First-principles data

Crystal & Symmetry & Theory & Result & experiment \\
\hline
CrNiSi$_{2}$ & R3 & r²SCAN & density 5.96 g/cm³; energy above competing phases 75 meV/atom; cohesive energy 4.67 eV/atom; states at Fermi level 0.26 per eV per atom & - \\
Zr3Nb4N8 & Cm & HSE & computed least direct gap 0.41 eV & - \\
Ba$_{3}$Mn$_{4}$Cd$_{2}$As$_{4}$ & I4/mmm & r²SCAN & largest atomic moment 3.93 μB; magnetisation 0.00 T; size of the spin polarisation at Fermi level 0.00 %; lead of parallel spins over the best other order -378 meV per magnetic atom & - \\
tetradymite-type Sb$_{2}$Te$_{2}$Se & R$\bar{3}$m & r²SCAN+D4 & density 6.13 g/cm³; energy above competing phases -12 meV/atom & - \\
CoMoF$_{5}$ & I$\bar{4}$ & r²SCAN+U & gain of a spin spiral over the lowest collinear order 2.4 meV per magnetic atom; twist of the spin spiral 401 ° per nm; period of the spin spiral 9 Å; angle from collinear of the spiral's nearest spins that turn 41 ° & - \\
CuBi & P2$_{1}$/c & optB86b-vdW & formation energy 0.08 eV/atom & - \\
Ba$_{2}$NbMoO$_{6}$ & Pm$\bar{3}$m & r²SCAN & computed band gap 0.00 eV & - \\
Fe$_{4}$O$_{5}$ & C2 & r²SCAN+U & shear modulus 47 GPa; Young's modulus 124 GPa & - \\
SrSn$_{2}$Bi$_{2}$ & R$\bar{3}$m & the learned potential PET-MAD, at its own relaxed structure and not DFT's & volume in a learned potential, at its own relaxed structure 34.61 Å³ per atom; formation energy in a learned potential, at its own relaxed structures -0.337 eV per atom; energy above rivals in a learned potential, at its own relaxed structures 100 meV per atom & - \\
LaNiSi & P$\bar{6}$m2 & r²SCAN & formation energy -0.72 eV/atom & - \\
K$_{4}$(S$_{2}$)(CO$_{3}$) & P$\bar{6}$m2 & r²SCAN & shear modulus 11 GPa; Young's modulus 28 GPa & - \\
2H-WS$_{2}$ & - & r²SCAN+D4 & computed band gap 1.18 eV & band gap 1.3 eV (approximate) \\